Simulation summary

* InAlSb2 [P-4m2], +1% biaxial strain in the (110) plane: MACE-MPA-0 (machine-learned potential) energy relative to the unstrained cell 1.109 meV/atom, mean in-plane stress, positive in tension 0.538 GPa
* monoclinic tungsten trioxide [P2_1/c], under uniaxial strain of -0.8% in the [001] direction: SevenNet-0 (machine-learned potential) energy relative to the unstrained cell 0.566 meV/atom, uniaxial stress, positive in tension -0.935 GPa
* ZrSnS4 [P3m1], +4.5% shear strain between [1-100] and [0001]: LDA energy relative to the unstrained cell 0.921 meV/atom, shear stress 0.202 GPa
* PdSi2Ti [Pmc2_1], under biaxial strain of +3% in the (001) plane, other dimensions fixed: PET-OMat-S (machine-learned potential) energy relative to the unstrained cell 26.24 meV/atom, mean in-plane stress, positive in tension 8.749 GPa
* AlAsGaSb [P3m1], under uniaxial strain of +1.2% in the [1-100] direction: LDA energy relative to the unstrained cell 0.938 meV/atom, uniaxial stress, positive in tension 1.047 GPa
* C2PbSi [P3m1], under biaxial strain of -1.5% in the (10-10) plane, other dimensions fixed: PW91 energy relative to the unstrained cell 7.120 meV/atom, mean in-plane stress, positive in tension -5.412 GPa
* Ba3SrZr2O8 [Amm2], +3% uniaxial strain along [001]: rigid-ion Morse (force field) energy relative to the unstrained cell 7.509 meV/atom, uniaxial stress, positive in tension 4.528 GPa
* O5TiW [Amm2], biaxially strained by +1.2% in the (001) plane: r2SCAN energy relative to the unstrained cell 5.968 meV/atom, mean in-plane stress, positive in tension 6.301 GPa
* scandium niobate [Pmn2_1], under uniaxial strain of -1% in the [001] direction: PBEsol energy relative to the unstrained cell 0.874 meV/atom, uniaxial stress, positive in tension -2.319 GPa
* molybdenum dioxide, 2D slab, biaxially strained in plane by +1%: PBE energy relative to the unstrained cell 4.563 meV/atom, mean in-plane stress, positive in tension 3.079 N/m
* Ge3Si7Sn2 [Cm], under uniaxial strain of -1.5% in the [001] direction: PET-MAD-S 1.6 (machine-learned potential) energy relative to the unstrained cell 2.255 meV/atom, uniaxial stress, positive in tension -2.149 GPa
* MnCo3 [R-3m], -1.5% biaxial strain in the (0001) plane: SevenNet-0 (machine-learned potential) energy relative to the unstrained cell 6.803 meV/atom, mean in-plane stress, positive in tension -7.686 GPa
* LiNaNb2O6 [R3], under biaxial strain of +1.6% in the (0001) plane, other dimensions fixed: PBE energy relative to the unstrained cell 5.111 meV/atom, mean in-plane stress, positive in tension 4.416 GPa
* PtPdNi2Si4 [Pm], -1.2% biaxial strain in the (100) plane: PET-OMat-S (machine-learned potential) energy relative to the unstrained cell 2.687 meV/atom, mean in-plane stress, positive in tension -2.615 GPa
* Cd2HgS2Se [P3m1], under +4.5% shear between [0001] and [11-20]: CHGNet 0.3.0 (machine-learned potential) energy relative to the unstrained cell 0.968 meV/atom, shear stress 0.235 GPa
* CdHgSe2 [P3m1], biaxially strained by +0.5% in the (0001) plane: r2SCAN energy relative to the unstrained cell 0.314 meV/atom, mean in-plane stress, positive in tension 0.412 GPa
* trigonal tellurium [P3_121], under uniaxial strain of -2.25% in the [11-20] direction, other dimensions fixed: PET-OMAD-S (machine-learned potential) energy relative to the unstrained cell 2.347 meV/atom, uniaxial stress, positive in tension -1.013 GPa
* rutile magnesium fluoride, biaxially strained by -0.5% in the (001) plane: LDA energy relative to the unstrained cell 0.332 meV/atom, mean in-plane stress, positive in tension -1.007 GPa
* 3C-SiC [F-43m], -1% biaxial strain in the (001) plane: Tersoff (force field) energy relative to the unstrained cell 2.750 meV/atom, mean in-plane stress, positive in tension -4.298 GPa
* Al2As3Ga4P3 [Cm], under uniaxial strain of +3% in the [010] direction, other dimensions fixed: GFN1-xTB (tight binding) energy relative to the unstrained cell 6.730 meV/atom, uniaxial stress, positive in tension 3.105 GPa
* O4TiW [Cmmm], biaxially strained by +1% in the (010) plane: MACE-MPA-0 (machine-learned potential) (remark: doubtful: it relaxed to a cell whose proportions differ from the given one's by over 8%) energy relative to the unstrained cell 2.814 meV/atom, mean in-plane stress, positive in tension 3.849 GPa
* chalcopyrite silver gallium selenide [I-42d], under biaxial strain of +4.5% in the (001) plane, other dimensions fixed: PET-MAD-S 1.6+D3(BJ) (machine-learned potential) energy relative to the unstrained cell 34.82 meV/atom, mean in-plane stress, positive in tension 4.608 GPa
* CaCdF4 [R-3m], biaxially strained by +0.75% in the (10-10) plane: PET-OMat-S (machine-learned potential) energy relative to the unstrained cell 0.525 meV/atom, mean in-plane stress, positive in tension 0.820 GPa
* HfSe6Ti2, 2D slab, -1.2% in-plane uniaxial strain perpendicular to the shortest lattice vector: PBEsol energy relative to the unstrained cell 1.215 meV/atom, uniaxial stress, positive in tension -0.779 N/m